With PBE+SOC, we obtain for a sheet of PbSnTe₂ (remark: doubtful) an electron affinity (EA) of 3.69 eV. With GGA-PBEsol, we obtain for a sheet of YInS2Cl2 (remark: doubtful) an electron affinity (EA) of 4.21 eV. With GGA-PBEsol, we obtain for a sheet of NbOBrI an electron affinity (EA) of 4.80 eV. Calculations on a sheet of LiCuBr2 (+1% uniaxial strain in its plane, at right angles to a shortest lattice vector, other dimensions held) with HSE06+D3(BJ) (remark: doubtful: the reference from which the result counts may be unsound) yield an electron affinity (EA) of 2.71 eV.